LAK on r2SCAN geometries run on non-crystalline InGaZnO4 formed by cooling at 3 kelvin per picosecond, Ga atom (bonded to 4 O at 1.82 to 1.93 Å), defect-free, melt-quenched sample 2 (remark: such values missed their lab check; a learned potential made the glass) finished: quadrupole coupling C_Q of ⁷¹Ga = 15.6 MHz